Re(0001) (clean surface), ordered monolayer of the thiol C12H26S (R-SH → RS* + ½ H2, R = dodecyl), 5.08 molecules per nm², 1 per cell | optB88-vdW on rev-vdW-DF2 geometries (remark: not checked against measurements; noisy by about 0.05 eV) | work function Φ of the uncoated substrate 5.25 eV
bare RuAl(110), ordered monolayer of the carboxylic acid C8H8O2 (R-COOH → RCOO* + ½ H2, R = benzyl), 3.19 molecules per nm², 2 per cell | BEEF-vdW on rev-vdW-DF2 geometries (remark: not checked against measurements; r2SCAN+rVV10's magnetism here may be an artefact) | work function Φ of the uncoated substrate 4.91 eV
Rh(111) (clean surface), ordered monolayer of C6H6O (R-OH → RO* + ½ H2, R = phenyl), 4.6 molecules per nm², 2 per cell | optB88-vdW on rev-vdW-DF2 geometries (remark: not checked against measurements; noisy by about 0.05 eV) | work function Φ of the uncoated substrate 5.47 eV
bare Mo(110), ordered monolayer of the alcohol C4H10O (R-OH → RO* + ½ H2, R = butyl), 3.58 molecules per nm², 1 per cell | optB88-vdW on rev-vdW-DF2 geometries (remark: not checked against measurements; noisy by about 0.05 eV) | work function Φ of the uncoated substrate 4.86 eV
Al(111) (clean surface), ordered monolayer of the carboxylic acid C13H10O2 (R-COOH → RCOO* + ½ H2, R = biphenyl-4-yl), 4.84 molecules per nm², 2 per cell | r2SCAN+rVV10 on rev-vdW-DF2 geometries (remark: not checked against measurements) | work function Φ of the uncoated substrate 4.16 eV
Au(111) (clean surface), ordered monolayer of the carboxylic acid C7HF5O2 (R-COOH → RCOO* + ½ H2, R = pentafluorophenyl), 2.75 molecules per nm², 1 per cell | optB88-vdW on rev-vdW-DF2 geometries (remark: not checked against measurements; noisy by about 0.05 eV; without the herringbone reconstruction) | work function Φ of the uncoated substrate 5.49 eV
Ir(111) (clean surface), ordered monolayer of C6H6O (R-OH → RO* + ½ H2, R = phenyl), 5.24 molecules per nm², 2 per cell | BEEF-vdW on rev-vdW-DF2 geometries (remark: not checked against measurements) | work function Φ of the uncoated substrate 5.71 eV
Ag(111) (clean surface), ordered monolayer of the sulfonic acid C6H6O3S (R-SO3H → RSO3* + ½ H2, R = phenyl), 3.47 molecules per nm², 1 per cell | optB88-vdW on rev-vdW-DF2 geometries (remark: not checked against measurements; noisy by about 0.05 eV) | work function Φ of the uncoated substrate 4.77 eV
bare TiN(100), ordered monolayer of the alcohol C10H5F17O (R-OH → RO* + ½ H2, R = 1H,1H,2H,2H-perfluorodecyl), 3.74 molecules per nm², 2 per cell | optB88-vdW on rev-vdW-DF2 geometries (remark: not checked against measurements; noisy by about 0.05 eV) | work function Φ of the uncoated substrate 3.19 eV
unpassivated tetragonal W2N(001) slab with the β-Mo2N structure, ordered monolayer of the amine C6H7N (R-NH2 → RNH2*, R = phenyl), 3.64 molecules per nm², 2 per cell | rev-vdW-DF2 (remark: not checked against measurements) | work function Φ of the uncoated substrate 4.23 eV
bare WC(0001), ending in W, ordered monolayer of the carboxylic acid C19H38O2 (R-COOH → RCOO* + ½ H2, R = octadecyl), 4.55 molecules per nm², 1 per cell | optB88-vdW on rev-vdW-DF2 geometries (remark: not checked against measurements; noisy by about 0.05 eV) | work function Φ of the uncoated substrate 5.07 eV
Pd(111) (clean surface), ordered monolayer of the phosphonic acid C6H7O3P (R-PO(OH)2 → RPO3H* + ½ H2, R = phenyl), 5.09 molecules per nm², 2 per cell | r2SCAN+rVV10 on rev-vdW-DF2 geometries (remark: not checked against measurements; r2SCAN+rVV10's magnetism here may be an artefact) | work function Φ of the uncoated substrate 5.35 eV
bare RuO2(110), ordered monolayer of the carboxylic acid C7H6O2 (R-COOH → RCOO* + H*, R = phenyl, H* on a surface anion), 5.1 molecules per nm², 2 per cell | r2SCAN+rVV10 on rev-vdW-DF2 geometries (remark: not checked against measurements; r2SCAN+rVV10's magnetism here may be an artefact) | work function Φ of the uncoated substrate 5.61 eV
bare Pt(111), ordered monolayer of the carboxylic acid C8H8O2 (R-COOH → RCOO* + ½ H2, R = benzyl), 5 molecules per nm², 2 per cell | optB88-vdW on rev-vdW-DF2 geometries (remark: not checked against measurements; noisy by about 0.05 eV) | work function Φ of the uncoated substrate 6.00 eV
bare Cu(110), ordered monolayer of the amine C18H39N (R-NH2 → RNH2*, R = octadecyl), 4.46 molecules per nm², 2 per cell | r2SCAN+rVV10 on rev-vdW-DF2 geometries (remark: not checked against measurements) | work function Φ of the uncoated substrate 4.55 eV
Ta(110) (clean surface), ordered monolayer of the amine C6H7N (R-NH2 → RNH2*, R = phenyl), 5.21 molecules per nm², 2 per cell | optB88-vdW on rev-vdW-DF2 geometries (remark: not checked against measurements; noisy by about 0.05 eV) | work function Φ of the uncoated substrate 4.99 eV